NH3 adsorbed on Ru(0001) precovered with 1.3 chd per nm², 1.59 nm² cell, chd: 1,3-cyclohexadiene
functional: r2SCAN+rVV10//rev-vdW-DF2
remark: the same calculation in rev-vdW-DF2 missed its lab check on clean surfaces; the search may have missed a lower arrangement of the layer; the clean surface's cell may differ in width
change in adsorption energy from the clean surface (positive if weaker): 0.19 eV

H$_2$ on F-precovered Mo(321) (10.8 F/nm²), 1.11 nm² of surface per periodic cell
functional: RPBE//rev-vdW-DF2
remark: the same calculation in rev-vdW-DF2 missed its lab check on clean surfaces; it may split as it lands; it binds differently on the clean surface
change in adsorption energy from the clean surface (positive if weaker): 0.29 eV